Calculated properties

Crystal  Symmetry  Theory  Result
tetragonal Y2Nb3Si4  P4_12_12  r²SCAN  principal component of the electric field gradient at the yttrium site 3.19 ×10²¹ V/m²; Y-site field-gradient asymmetry parameter 0.85
rhombohedral SrHg(SeO3)2  R-3  r²SCAN  conduction-band effective mass 1.80 mₑ